Crystal & Space group & System & Method & Result \\
\hline
BaSrZr2Se6 & P-6m2 & cell parameters taken from BaSrZr2S6 & PBE+rVV10L & mean density of states in a window of roughly ±0.2 eV centred on E_F 0.263 states/eV per atom \\
FeCuO4 & Amm2 & - & r²SCAN+rVV10 & mean density of states in a window of roughly ±0.2 eV centred on E_F 0.515 states/eV per atom; spin polarization around the Fermi energy 1.17 %; max. atomic spin moment m_s 1.822 Bohr magnetons \\